First-principles data

crystal; symmetry; theory; formation energy [eV/atom]
La6CoIn2C; R-3, no. 148; DFT (r2SCAN); -0.34